First-principles data

compound, system, theory, remark, result
"Sn-doped MgZnO2 (Pmc2₁), 12.5% Sn_Mg, 2.6×10²¹ cm⁻³", "neutral dopants arranged periodically in an ordered alloy, fixed undoped r2SCAN cell, without spin-orbit interaction", TASK on r2SCAN geometries, not checked against measurements; the host is distorted throughout the cell, "theoretical average energy of the next-to-lowest dopant band within the band gap, referenced to the valence-band maximum 1.53 eV; theoretical bottom of the second-lowest impurity band in the gap above the valence band edge 1.18 eV; theoretical upper edge of the second-lowest in-gap impurity band relative to the VBM 1.67 eV; filling of the second-lowest dopant-induced band in the gap 100 %; Sn projection of the second impurity band up from the bottom of the gap 30 %; Sn-neighbor weight of the next-to-lowest impurity band in the gap 55 %"
"Ge-doped MgZnO2 (Pmc2₁), 12.5% Ge_Zn, 2.6×10²¹ cm⁻³", "ordered alloy, periodic neutral dopants, undoped r2SCAN lattice parameters, site sym. m, w/o SOC", LAK on r2SCAN geometries, "not checked against measurements; the host is distorted throughout the cell; another form is close in energy, and other methods may prefer it", "theoretical average energy of the next-to-lowest dopant band within the band gap, referenced to the valence-band maximum 1.49 eV; theoretical bottom of the second-lowest impurity band in the gap above the valence band edge 1.14 eV; theoretical upper edge of the second-lowest in-gap impurity band relative to the VBM 1.63 eV; filling of the second-lowest dopant-induced band in the gap 100 %; Ge projection of the second impurity band up from the bottom of the gap 26 %; Ge-neighbor weight of the next-to-lowest impurity band in the gap 49 %"